Simulation summary

Calculations on a sheet of monoclinic InSiS3 (C2/m, No. 12) (1 layer) with HSE06+D3 (remark: doubtful: this method may have relaxed the cell to another structure than the given one) yield a computed VBM–CBM gap of 2.17 eV.
Calculations on the (101) surface of Zr4CoPd (P4/mcc) (6.2 Å film) with LDA yield a work function Φ of 3.32 eV.
Calculations on orthorhombic IrTaSi (Pnma, No. 62) with TASK yield an electronic density of states near the Fermi level (within about 0.4 eV) of 0.223 states/eV per atom.
Calculations on a lutetium-on-niobium substitution in β-niobium subcarbide (1 in 18) with r²SCAN yield a unit-cell edge length a of 5.453 Å, a c-axis lattice parameter of 4.982 Å, an average distance from the dopant site to its 3 nearest neighbors of 2.313 Å and a change in cell volume per atom of 1.540 %.
With LDA, we obtain for the (110) surface of Ag2GeS2Se (Cmc21) (12.0 Å film) an ionization potential of 5.72 eV.
Calculations on tetragonal InAgMg2Se4 (I-42m, No. 121) with optB88-vdW yield an electron effective mass m* of 0.14 m_0.
With HSE06, we obtain for a titanium-on-tantalum substitution (4-fold site) in triclinic Ta3Si (P1, No. 1) (1 in 24) an electronic density of states near the Fermi level (within about 0.4 eV) of 0.480 states/eV per atom.
Calculations on rhombohedral SnCaN2(11-20) surface (R-3m, No. 166) (13.2 Å film) with r²SCAN yield a surface formation energy of 1.82 J/m².
Calculations on a neutral selenium antisite on the tellurium site in monoclinic ordered SnSe1.5Te0.5 (Pm, No. 6) (24-atom cell, from the pure elements) with optB88-vdW (remark: doubtful: it includes the strain energy of another functional's geometry) yield a defect formation enthalpy ΔH_f of -0.62 eV.
With LDA, we obtain for the (110) surface of MnCoCdSi (P4mm) (3.9 Å film) (remark: doubtful: it includes the strain energy of another functional's geometry) a surface formation energy of 1.94 J/m².
Calculations on S substituting for Mg in MgC2 (P42/mnm) (1 in 16) with PBEsol yield a computed maximum gap around the Fermi energy of 1.568 eV and a computed E_gap (HOMO-LUMO) of 1.568 eV.
Calculations on an antimony-on-sulfur substitution (site 3 of 5) in triclinic Zn7S5Te2 (P1, No. 1) (1 in 10) with r²SCAN yield a ΔE_sub of 2.96 eV.
Calculations on orthorhombic titanium(II) selenide (Pnma, No. 62) with PET-OMat-S (machine-learned potential) yield a formation enthalpy of -1.11 eV/atom. When TiSe (phase not stated) is measured, the formation enthalpy is -222 kJ/mol, or -1.15 eV/atom (298.15 K, provisional value, uncertainty 42 kJ/mol, phase homogeneity range uncertain, calorimetry).
Calculations on a bismuth-on-tin substitution in trigonal SnGe5Se5Te (P3m1, No. 156) (1 in 4) with HSE06 yield a computed maximum gap around the Fermi energy of 0.355 eV and a computed E_gap (HOMO-LUMO) of 0.000 eV.
With PET-OMat-S+D3(BJ) (machine-learned potential), we obtain for Cd substituting for Al in AuAlS2 (Ibam) (1 in 8) a ΔE_sub of 1.96 eV.
Calculations on tetragonal Zn5Cu4Rh (P4/mmm, No. 123) with HSE06 yield a computed VBM–CBM gap of 0.00 eV.